BiRu2O5 [P4/mmm] / r2SCAN+rVV10 / formation energy per atom: -0.9 eV/atom